Calculated properties

rock-salt AsY, -1.5% (001) biaxial strain / GGA-PBEsol (remark: doubtful) / Drude plasma energy (in the basal plane) 2.674 eV